* the reaction CH2C(O)NC* → CHC(O)NC* + H* on Ru(10-15): harmonic transition-state theory on r2SCAN+rVV10//rev-vdW-DF2 (remark: the same calculation in rev-vdW-DF2 missed its lab check on barriers) 200 °C forward rate constant, log10(k/s⁻¹) 6.5, 300 °C forward rate constant, log10(k/s⁻¹) 7.6, 400 °C forward rate constant, log10(k/s⁻¹) 8.4, log₁₀(k_−1/s⁻¹), reverse step, per site with θ = 1 for each reacting adsorbate, T = 300 °C 7.6